When the (001) surface of Ni2Cu13 (space group P-1) (13.9 Å film) is calculated with HSE (remark: doubtful: it includes the strain energy of another functional's geometry), the surface energy is 1.91 J/m².
We ran PET-OMAD-S (machine-learned potential) on a Bi2In2Ba2P(010) slab (space group C2/m) (6.5-Å-thick slab) and found that its surface energy is 0.59 J/m².
When a Sn4SbAs2(101) slab (space group I-42m) (15.7-Å-thick slab) is calculated with r2SCAN-L (remark: doubtful: it includes the strain energy of another functional's geometry), the surface energy is 0.41 J/m².
When an In2AgCa3(110) slab (space group P4/mmm) (13.1-Å-thick slab) is calculated with PET-OMAD-S (machine-learned potential), the surface energy is 0.58 J/m².
We ran r2SCAN+rVV10+SOC on a Pb2Lu(101) slab (space group I4/mmm) (14.5-Å-thick slab) and found that its surface energy is 0.75 J/m².
When a MoTa5(010) slab (space group Cmmm) (20.8-Å-thick slab) is calculated with EAM (force field), the surface energy is 2.06 J/m².
When a GaIn2P2Sb(010) slab (space group Imm2) (12.5-Å-thick slab) is calculated with PET-OMat-S (machine-learned potential), the surface energy is 0.58 J/m².
We ran HSE12s on a SnCdK2S4(001) slab (space group I-42m) (13.4-Å-thick slab) (remark: doubtful: it includes the strain energy of another functional's geometry) and found that its surface energy is 0.77 J/m².
We ran DFT-LDA on the (11-20) surface of AgZnGa (space group P3m1) (7.3 Å film) (remark: doubtful: it includes the strain energy of another functional's geometry) and found that its surface energy is 0.95 J/m².
We ran GGA-PBEsol on an IrTaCa(100) slab (space group P4/nmm) (11.1-Å-thick slab) and found that its surface energy is 1.71 J/m².
When the (100) surface of ZrNi2Cu (space group I4/mmm) (5.7 Å film) is calculated with EAM (force field), the surface energy is 2.18 J/m².
When the (100) surface of LaRhNiSnSb (space group P4/nmm) (6.6 Å film) is calculated with r2SCAN+rVV10 (remark: doubtful: it includes the strain energy of another functional's geometry), the surface energy is 1.39 J/m².
When a Co3Ir2(110) slab (space group I4/mmm) (7.5-Å-thick slab) is calculated with PET-OMat-S (machine-learned potential), the surface energy is 2.62 J/m².
When the (010) surface of V3W3Mo (space group P-1) (12.6 Å film) is calculated with GGA-PBEsol, the surface energy is 3.66 J/m².
When a Mn2TiSb(110) slab (space group Fm-3m) (4.2-Å-thick slab) is calculated with GGA-PBEsol (remark: doubtful), the surface energy is 1.72 J/m².
When an AuYMg2(010) slab (space group Cmcm) (15.2-Å-thick slab) is calculated with DFT-LDA (remark: doubtful: it includes the strain energy of another functional's geometry), the surface energy is 1.14 J/m².